First-principles data

Compound	Symmetry	Functional	Heat of formation [eV per atom]
Zr<sub>8</sub>Ir<sub>5</sub>RhPd<sub>2</sub>	No. 8	PET-OMat-S (machine-learned potential)	-0.86
HfSn<sub>2</sub>SSe<sub>5</sub>	No. 156	PET-OMat-S+D3(BJ) (machine-learned potential)	-0.75
MgNiN	No. 123	vdW-DF2	-0.59
CsRb<sub>3</sub>P<sub>2</sub>Br<sub>10</sub>	No. 25	LDA	-1.40